body-centered cubic Ta
functional: HSE06
remark: doubtful: it includes the strain energy of another functional's geometry
ΔE (vs. Cccm phase): -51.30 meV/atom